{"formula": "NH2 adsorbed on Mo(321) precovered with 1.2 C6H6 per nm²", "case": "1.67 nm² cell", "xc": "rev-vdW-DF2", "d_min(N–Mo), adsorbate N to surface Mo [angstrom]": 2.16, "longest N–H bond in the adsorbed species [angstrom]": 1.03}
{"formula": "β-Si3N4(0001) functionalized with NH2 at 6.0/nm² and NH at 6.0/nm²", "case": "band of the N-H stretch of NH bonded to Hf and N (one mode per cell) at the reacting site after the step N-HfCl3* + N2H4 → N-HfCl2(NHNH2)* + HCl (earlier: HfCl4 binds at N-H and loses Cl as HCl), lateral cell size 1.5 nm²", "xc": "DFT-PBEsol", "remark": "the product may have lower forms", "⟨d⟩ of the stretching bonds [angstrom]": 1.025}
{"formula": "surface reaction Ta(CH3)3Cl2_ad → Ta(CH2)(CH3)2Cl2_ad + H_ad on Si-terminated TaSi2(10-12) in the presence of 6.5 coadsorbed I per nm²", "case": "simulation cell of 1.53 nm² in the surface plane", "xc": "optB88-vdW//rev-vdW-DF2", "remark": "the same calculation in rev-vdW-DF2 missed its lab check on clean surfaces' barriers; the surface itself rearranges; an adsorbed state may be short-lived; the layer rearranges into a higher form than its reference, and a lower one may exist; the search may have missed a lower arrangement of the layer", "intrinsic activation energy of the surface step, from the adsorbed reactant [eV]": 2.46}
{"formula": "defect complex V_O + 2 H near the heterointerface of an amorphous HfO2 film on amorphous InGaZn4O7", "case": "2.7 Å into the a-InGaZn4O7 from interface 1", "xc": "DFT-r2SCAN", "remark": "one site in one model; the passivant doesn't stay bonded at the defect; this method missed its lab check", "anharmonic O-H stretch LVM frequency, charge state +4 [cm-1]": 2937}